## bare W2N(001) isostructural with tetragonal β-Mo2N, bis(ethylcyclopentadienyl)ruthenium adsorbed, supercell area of 1.46 nm²
rev-vdW-DF2//r2SCAN+rVV10 results
remark: not checked against measurements; crowded by its periodic images; its electronic state is in doubt; the adsorbed molecule has a nearly broken bond; the slab has a lower form
adsorption energy of the intact molecule, negative when bound: -3.61 eV